First-principles data

Crystal; Symmetry; Case; Method; Result
KAuI2; C2/m; -; PBEsol; volume per atom 54.3 Å^3/atom
Tl2ZrF6; P-3m1; pressurized to 7.5 GPa; PBEsol; volume per atom 14.6 Å^3/atom
BaCd2O3; Immm; -; HLE17; CBM effective mass 0.28 m_e
TiTaMo2Ge2; P4mm; -; r2SCAN; volume per atom 16.1 Å^3/atom
In4Sb3Bi; P-43m; -; BEEF-vdW; volume per atom 38.5 Å^3/atom
KYRuH6; F-43m; -; r2SCAN; "lowest optical phonon frequency at Γ (imaginary shown as negative) 117.2 cm-1; mean clamped-ion dielectric constant 4.798; static refractive index n(0) averaged over directions 2.190; extraordinary minus ordinary refractive index 0.000"
AgIn3Sb2Te2; P-4m2; +1% isotropic strain within the (001) plane; BLYP; volume per atom 38.9 Å^3/atom
PbSc2HfO6; R3; -; vdW-DF3-opt2; volume per atom 13.0 Å^3/atom